Calculated properties

Compound & Functional & Remark & Result \\
\hline
monoclinic molybdenum dioxide (100)/tetragonal tantalum dioxide (101) interface, lattice match 2 & r2SCAN+rVV10 & - & work of separation 3.60 J/m²; shortest distance across 1.91 Å; contact potential 0.956 eV \\
film of cubic LaRh2(111) on cubic lithium sulfide (111) & r2SCAN+rVV10 with HSE06 band edges & this method failed a lab check: a barrier's change between two metals on one substrate & electron barrier 0.771 eV; hole barrier 3.55 eV \\
trigonal tantalum hemicarbide (01-11)/tetragonal NaMgAs(101) interface & r2SCAN+rVV10 & this method failed a lab check: work of separation & work of separation 1.19 J/m² \\
R-3m KNdTe2(0001) on P2/c ScTaO4(010) & r2SCAN+rVV10 with HSE06 band edges & 4f levels left out & valence offset (film less substrate) 5.18 eV; conduction offset (film less substrate) 0.973 eV \\
cubic radium(100)/tetragonal tungsten disilicide (001) interface & r2SCAN+rVV10 & - & work of separation 1.54 J/m²; shortest distance across 3.07 Å; contact potential -2.33 eV \\
film of hexagonal Ti2InN(0001) on trigonal Li2CeN2(0001) & r2SCAN+rVV10 with HSE06 band edges & this method failed a lab check: a barrier's change between two metals on one substrate & electron barrier 2.21 eV; hole barrier 0.473 eV \\
orthorhombic KAs(010)/cubic indium phosphide (110) interface & r2SCAN+rVV10 with HSE06 band edges & - & valence offset (film less substrate) 0.967 eV; conduction offset (film less substrate) 0.931 eV \\
cubic aluminum(111)/cubic argon(111) interface & r2SCAN+rVV10 & - & shortest distance across 3.95 Å; interface dipole 0.144 eV \\